Computed values

compound & symmetry & theory & atomic volume [Å^3/atom] \\
\hline
NiK$_2$P & Cmcm & r2SCAN & 25.4 \\
MgKPO$_4$ & Pna2$_1$ & r2SCAN+rVV10 & 14.1 \\